First-principles data

BaGeP2 (I-42d, No. 122) by DFT-PBEsol -> average electron effective mass 0.33 m_e
CaSiN2 (I-42d, No. 122) by DFT-PBEsol -> average electron effective mass 1.31 m_e
Al5PAsSb3 (R3m, No. 160) by mTASK -> average electron effective mass 0.35 m_e
PtLi2Br6 (P-31m, No. 162) by DFT (LDA) -> average electron effective mass 2.24 m_e
Sn2SSe3 (P2/m, No. 10) by rev-vdW-DF2 (remark: doubtful) -> average electron effective mass 0.31 m_e
Mo2S2SeTe (Cm, No. 8) by DFT (LDA) (remark: doubtful) -> average electron effective mass 0.59 m_e
In7GaSe8 (Cm), sheet, 2 layers by r2SCAN+D3(BJ)-ATM -> average electron effective mass 0.17 m_e
TeAsI (P2_1/m, No. 11) by r2SCAN+D3(BJ) -> average electron effective mass 0.24 m_e
RbAuS2 (P4/mbm) by HLE17 -> average electron effective mass 0.89 m_e
Cd3SSeTe (Imm2) by DFT-PBEsol (remark: doubtful: it relaxed to a cell whose proportions differ from the given one's by over 8%) -> average electron effective mass 0.06 m_e
Pt2Fe2Zr4SbAs3 (C2, No. 5) by DFT-r2SCAN -> average electron effective mass 0.50 m_e
Be2SeTe (I-42d, No. 122) by PBEsol+D3 (remark: doubtful) -> average electron effective mass 0.34 m_e